First-principles data

Within DFT (PBEsol), As3B6PSb2 (P3m1) is found to have a compression modulus of 129 GPa.